Calculated properties

At the PET-OMat-S (machine-learned potential) level, Mn2Rh3Bi in P-3m1 shows an elastic modulus C44 of 37.97 GPa, a Poisson's ratio νH in the Hill approximation of 0.383, a polycrystalline longitudinal sound velocity of 4.260 km/s, an isotropic aggregate VS of 1.856 km/s and a θD from the mean sound velocity of 248.0 K.

According to MACE-MPA-0 (machine-learned potential), Ni5AgCu4Sn2 in Cm, no. 8 has an E_form of -0.02 eV atom⁻¹.

At the HSE level, Na4MgSi2Se6 in C2, no. 5 (remark: doubtful) shows a directional harmonic mean hole mass ⟨1/mh*⟩⁻¹ of 1.299 m₀.

According to LDA, PbZnTe2 in R3m (+2% biaxial strain in the (0001) plane) has a strain-induced change in total energy of 3.711 meV per atom and a half-trace of the in-plane stress tensor (compression negative) of 0.770 GPa.

According to GGA-PBEsol, Rh2CuAl4 in I4/mmm, no. 139 has an average DOS within approximately ±0.2 eV of the Fermi level of 0.386 states/eV per atom.

At the OFR2 level, CeAu2Ga2 in I4/mmm, no. 139 (remark: doubtful) shows a magnetic moment per atom of 0.19 μ_B/atom.

According to r²SCAN, In7GaAs5Sb3 in R3m has a unit-cell parameter a of 4.401 Å, a c-axis length of 86.38 Å, a density of 5.546 g cm⁻³ and a nearest-neighbor distance averaged over all atoms of 2.645 Å.

At the r²SCAN level, PbB2O4 in Cccm, no. 66 shows a computed electronic band gap of 2.85 eV.

At the GGA-PBEsol level, V4Fe2NiPtSn4 in I-4, no. 82 (keeping the Nb4Fe2NiPtSn4 lattice) shows a computed electronic band gap of 0.33 eV.

At the SevenNet-l3i5 (machine-learned potential) level, InGaMgS4 in R3m, no. 160 (remark: without LO-TO splitting) shows a highest-frequency Γ mode without LO–TO splitting of 368 cm-1.

According to HSEsol, Ti4CoAu8Al3 in P4/mmm, no. 123 (8 GPa) has a volume per atom of 15.3 A^3/atom.

According to MACE-MPA-0 (machine-learned potential), Mg2CdZnTe4 in Cm (-1.5% uniaxial strain along [001]) has a volume per atom of 33.9 A^3/atom.

At the PET-OMAD-S (machine-learned potential) level, SnGe4Si in P3m1, no. 156 shows a volume per atom of 24.1 A^3/atom.

According to GGA-PBEsol, Gd3S2F4 in I4/mmm, no. 139 has a unit-cell parameter a of 3.869 Å, a c-axis length of 19.34 Å, a density of 7.017 g cm⁻³, a nearest-neighbor distance averaged over all atoms of 2.506 Å, a shortest Gd–neighbor distance in the first coordination shell of 2.336 Å and a longest Gd bond length in the first coordination shell of 2.801 Å.

At the HSE level, Al4BAs5 in I-4m2, no. 119 shows a conduction-band effective mass of 0.37 m₀.

At the LDA level, HfFeCoIn in F-43m, no. 216 shows a volume per atom of 14.0 A^3/atom.

At the HSE level, LaCuV2O7Cl in P4/mmm, no. 123 shows a largest on-site spin moment of 0.757 μ_B.

At the r²SCAN level, MnGe2 in P4/mmm, no. 123 ((001)-layered antiferromagnetic order) shows a magnetic moment per atom of 0.00 μ_B/atom.

According to r²SCAN+D3(BJ), C16H10HgN4O2 in P-1, no. 2 (3 GPa) has a conduction-band effective mass of 0.68 m₀.

At the r²SCAN level, Mo2CrMn in Fm-3m, no. 225 shows an average DOS within approximately ±0.2 eV of the Fermi level of 0.920 states/eV per atom, a mean carrier speed at the Fermi energy of 3.397 10⁵ m/s, a VRH shear modulus G of 110.8 GPa, a VRH-averaged elastic modulus E of 293.1 GPa, an elastic modulus C11 of 449.8 GPa and an elastic modulus C12 of 189.7 GPa.

At the LDA (VWN) level, Fe3Al in Fm-3m (+0.75% uniaxial strain along [110]) shows a computed electronic band gap of 0.00 eV. Measurements on unstrained Fe3Al (Fm-3m) find a band gap of 0 eV (metallic, no gap).

According to EAM (force field), PdCu2 in C2/m, no. 12 (16 GPa) has a volume per atom of 11.7 A^3/atom.

According to r²SCAN, BeZnSeTe in Pmm2, no. 25 (-3% biaxial strain parallel to (010)) has a computed min. direct gap of 1.500 eV.

At the LDA level, Ca3IrO6 in Fm-3m, no. 225 shows a magnetic moment per atom of 0.00 μ_B/atom.

According to r²SCAN, Lu6O3N2 in C2/m, no. 12 has a density of 11.93 g cm⁻³, a nearest-neighbor distance averaged over all atoms of 2.305 Å, a unit-cell parameter a of 5.775 Å, a lattice parameter b of 9.981 Å, a c-axis length of 5.765 Å and an angle β between the conventional lattice vectors a and c of 109.4 deg.

According to LDA, InAl3As2P2 in P3m1, no. 156 ([11-20] axis strained uniaxially by -1%) has a computed min. direct gap of 1.509 eV.

According to r²SCAN, Sn4SSe3 in Cmmm, no. 65 has a density of 5.817 g cm⁻³, a nearest-neighbor distance averaged over all atoms of 2.962 Å, a unit-cell parameter a of 8.437 Å, a lattice parameter b of 11.93 Å, a c-axis length of 4.220 Å and a ⟨d⟩ from the Sn site to its 6 NNs of 2.983 Å.

At the GGA-PBEsol level, Pb2Cd6S7Se in P3m1 shows a computed electronic band gap of 0.96 eV.

At the HSE06+D3 level, CS2 in P4_2/mnm, no. 136 shows a unit-cell parameter a of 5.439 Å, a c-axis length of 6.293 Å, a density of 1.358 g cm⁻³ and a nearest-neighbor distance averaged over all atoms of 1.541 Å. As measured, CS2 (Cmce) has a density of 1.554 g/cm³.

At the r²SCAN level, InAlO3 in R3c shows a directional harmonic mean hole mass ⟨1/mh*⟩⁻¹ of 2.753 m₀.

According to rev-vdW-DF2, I2Br in C2, no. 5 has a volume per atom of 39.1 A^3/atom.

According to evGW0@r²SCAN, GaBPAs in R3m, no. 160 (+2.4% biaxial strain parallel to (0001)) has a computed electronic band gap of 1.69 eV.